Calculated properties

crystal; space group; method; result
CaGa2O4; P21/m; r²SCAN; theoretical energy band gap 4.18 eV
CsLaO2 (cesium lanthanum oxide); P63/mmc; r²SCAN; lowest optical phonon frequency at Γ (imaginary shown as negative) 38.77 cm^-1